DFT results

cubic Tl23Gd6B (Fm-3m, no. 225) was studied in PBE+U, where its volume per atom equals 30.5 Å³ per atom. In5Cl9 (R-3c) was studied in GGA-PBEsol (remark: doubtful), where its hole eff. mass (directional harmonic avg.) equals 2.870 m₀. Within GGA-PBE, tetragonal Al2CuNi (P4/mmm, no. 123) is found to have a mean density of states in a window of roughly ±0.2 eV centred on EF of 0.226 states/eV per atom and an average Fermi velocity of 9.254 10⁵ m/s. zinc-blende GaN (F-43m) was studied in HSE06@PBE, where its calculated bandgap equals 2.87 eV. Experiment gives it a band gap of 3.24 eV (zincblende, 300 K, direct). Within GGA-PBEsol, 2H-CuInO2 (P63/mmc) (+3% uniaxial strain along [0001]) is found to have a cell length a of 3.271 Å, a lattice parameter c of 11.88 Å, a ρ of 6.344 g/cc, a mean distance to the closest neighbouring atom of 1.940 Å, a smallest first-neighbour distance of oxygen of 1.856 Å and a maximum first-shell bond length around oxygen of 1.856 Å. Within SevenNet-l3i5 (machine-learned potential), tetragonal TaBaPO2 (P4/mmm, no. 123) is found to have a bulk modulus of 143 GPa. Within rev-vdW-DF2, triclinic Re2O4Cl5 (P1, no. 1) is found to have a maximum site-projected spin moment of 0.707 μ_B. Within HSE06, orthorhombic SiGe (Pmna, no. 53) (ε_biax = -1% in the (001) plane) is found to have a calculated lowest direct bandgap of 1.234 eV. hexagonal B2NSb (P-6m2, no. 187) was studied in vdW-DF-C09, where its lowest zone-center optical phonon frequency (negative if imaginary) equals -362.8 1/cm. Within PET-MAD-S 1.6 (machine-learned potential), α-PbCsBr3 (ε_biax = -0.75% in the (001) plane) is found to have an energy difference ΔE with respect to the unstrained lattice of 0.780 meV atom⁻¹ and a direction-averaged in-plane stress σip (positive for tension) of -0.386 GPa. Within PBE0, monoclinic Co2GeSi (P21, no. 4) (+1.5% uniaxial strain parallel to [100]) (remark: doubtful: the step to a band edge, which was taken from another method's bands, may not hold here) is found to have a calculated lowest direct bandgap of 0.784 eV. IrCoNiSi6 (I4mm) was studied in PW91, where its mean density of states in a window of roughly ±0.2 eV centred on EF equals 0.276 states/eV per atom.